Computed values

## Cr3Si-type Nb3Rh, Ni atom occupying a Rh lattice site (Ni_{Rh}), substitution level 1/8
DFT (r2SCAN) results
near-Fermi-level density of states (DOS, window half-width ≈ 0.4 eV): 0.857 states/eV per atom

## tetragonal lanthanum tin germanide La2SnGe2 in P4/mbm, #127, Pb atom occupying a Sn lattice site (Pb_{Sn}), substitution level 1/6
HISS results
near-Fermi-level density of states (DOS, window half-width ≈ 0.4 eV): 0.338 states/eV per atom

## trigonal HfZr3Sb2As2 in P3m1, #156, Zn atom occupying an As lattice site (Zn_{As}) (next to 6 Zr), substitution level 1/8
DFT (r2SCAN) results
near-Fermi-level density of states (DOS, window half-width ≈ 0.4 eV): 0.406 states/eV per atom

## tetragonal lanthanum rhodium phosphide LaRh2P2 in I4/mmm, #139, neutral vacancy on the Rh sublattice (V_{Rh}) (5-fold site), supercell of 30 atoms
HISS results
near-Fermi-level density of states (DOS, window half-width ≈ 0.4 eV): 0.292 states/eV per atom

## monoclinic titanium antimonide Ti11Sb5 in C2, #5, neutral interstitial N atom (N_{i}), supercell of 32 atoms
hybrid DFT (HSE06) results
near-Fermi-level density of states (DOS, window half-width ≈ 0.4 eV): 0.565 states/eV per atom

## trigonal Nb4MoCN4 in P3m1, #156, neutral vacancy on the Mo sublattice (V_{Mo}), supercell of 40 atoms
DFT (r2SCAN) results
near-Fermi-level density of states (DOS, window half-width ≈ 0.4 eV): 0.282 states/eV per atom

## hexagonal tricobalt nitride in P6_322, #182, Se atom occupying a N lattice site (Se_{N}), substitution level 1/6
hybrid DFT (HSE06) results
remark: doubtful: the cell isn't fully relaxed
near-Fermi-level density of states (DOS, window half-width ≈ 0.4 eV): 0.176 states/eV per atom
spin polarisation near the Fermi level: 18.64 %
net spin magnetisation per cell: 39 μ_B
maximum local spin moment: 2.280 μ_B

## tetragonal Nb-W-Mo compound NbW6Mo in P4/mmm, #123, neutral vacancy on the Mo sublattice (V_{Mo}), supercell of 32 atoms
r²SCAN+D3(BJ)+SOC results
near-Fermi-level density of states (DOS, window half-width ≈ 0.4 eV): 0.448 states/eV per atom

## tetragonal Ba-Mg-Au-Zn compound Ba2MgAu3Zn4 in P-4m2, #115, neutral vacancy on the Au sublattice (V_{Au}) (4-fold site), supercell of 30 atoms
EV93 results
near-Fermi-level density of states (DOS, window half-width ≈ 0.4 eV): 0.550 states/eV per atom

## orthorhombic Mn-Co-Al compound MnCoAl12 in Amm2, #38, neutral vacancy on the Al sublattice (V_{Al}) (next to 10 Al and 1 Mn), supercell of 42 atoms
SG4 results
near-Fermi-level density of states (DOS, window half-width ≈ 0.4 eV): 0.334 states/eV per atom

## trigonal Sc3AsS2 in P-3m1, #164, P atom occupying an As lattice site (P_{As}), substitution level 1/4
hybrid DFT (HSE06) results
near-Fermi-level density of states (DOS, window half-width ≈ 0.4 eV): 0.353 states/eV per atom

## tetragonal Ni-Ag-Bi compound Ni6AgBi in P4/mmm, #123
SOGGA results
near-Fermi-level density of states (DOS, window half-width ≈ 0.4 eV): 1.352 states/eV per atom
spin polarisation near the Fermi level: -22.26 %
maximum local spin moment: 0.213 μ_B

## rhombohedral scandium hafnium nitride Sc3Hf5N8 in R-3m, #166
BLYP results
near-Fermi-level density of states (DOS, window half-width ≈ 0.4 eV): 0.263 states/eV per atom

## trigonal vanadium(IV) telluride in P-3m1, #164
r²SCAN+rVV10 results
near-Fermi-level density of states (DOS, window half-width ≈ 0.4 eV): 0.722 states/eV per atom
spin polarisation near the Fermi level: 71.91 %
maximum local spin moment: 1.618 μ_B

## tetragonal Ca4Co4BC3 in I4mm, #107
OFR2 results
near-Fermi-level density of states (DOS, window half-width ≈ 0.4 eV): 0.483 states/eV per atom

## orthorhombic yttrium platinum telluride Y5PtTe4 in Fmmm, #69
DFT-PBEsol results
near-Fermi-level density of states (DOS, window half-width ≈ 0.4 eV): 0.567 states/eV per atom